Compound & Case & Functional & Remark & Result \\
\hline
reduced-density amorphous InGaZnO$_{4}$ (ρ = 5.53 g cm⁻³) & O vacancy holding one H (charge 0; as H on metal; the missing O was bonded to 4 In; nearest metals In at 2.2 Å, In at 2.3 Å, In at 2.6 Å, In at 2.7 Å and Ga at 3.6 Å) & LAK on r2SCAN geometries & not checked against measurements; a learned potential made the glass; this form is never the stable one in HSE06 & root-mean-square width of the entire electron spin resonance spectrum arising from indium, gallium and hydrogen hyperfine interactions 667.3 mT; square root of the second central moment of the full EPR spectrum due to In, Ga and H hyperfine interactions without the nucleus contributing most 29.1 mT; spin-density participation ratio normalised to a cell of about 170 atoms 0.027 \\
amorphous In-Ga-Zn-O (In:Ga:Zn = 2:3:1) & O vacancy with one H 4.0 Å away (charge 0; as H on metal; the missing O was bonded to 2 In and 2 Ga; the metals nearest to the vacant site are In at 1.7 Å, Zn at 1.8 Å, Ga at 2.2 Å, Ga at 3.2 Å and Ga at 3.6 Å) & r2SCAN & not checked against measurements; a learned potential made the glass; it may ionize in a larger cell; this form is never the stable one in HSE06 & root-mean-square width of the entire electron spin resonance spectrum arising from indium, gallium and hydrogen hyperfine interactions 172.4 mT; square root of the second central moment of the full EPR spectrum due to In, Ga and H hyperfine interactions without the nucleus contributing most 30.9 mT; spin-density participation ratio normalised to a cell of about 170 atoms 0.055 \\
a-Ga-Zn-O (cation ratio Ga:Zn = 2:1) & O vacancy holding one H (charge 0; as H on metal; the missing O was bonded to 3 Ga; nearest metals Ga at 2.2 Å, Ga at 2.3 Å, Ga at 2.4 Å, Ga at 2.7 Å and Zn at 3.0 Å) & LAK on r2SCAN geometries & not checked against measurements; a learned potential made the glass; this form is never the stable one in HSE06 & root-mean-square width of the entire electron spin resonance spectrum arising from indium, gallium and hydrogen hyperfine interactions 123.0 mT; square root of the second central moment of the full EPR spectrum due to In, Ga and H hyperfine interactions without the nucleus contributing most 1.3 mT; spin-density participation ratio normalised to a cell of about 170 atoms 0.029 \\
amorphous In-Ga-Zn-O (In:Ga:Zn = 2:1:1) & O vacancy (charge +1) & r2SCAN & not checked against measurements; a learned potential made the glass; such forms are almost never the stable ones; some sites may ionize in a larger cell & average overall EPR linewidth (standard deviation) from In, Ga and H hyperfine interactions for 25 sites 215.2 mT; smallest overall electron spin resonance rms line width due to In, Ga and H hyperfine structure among 25 sites 50.3 mT; total In, Ga and H hyperfine broadening of the ESR signal (1σ), highest of 25 sites 417.6 mT; 1σ variation in the total rms hyperfine broadening of the ESR spectrum by In, Ga and H nuclei over 25 sites 115.8 mT \\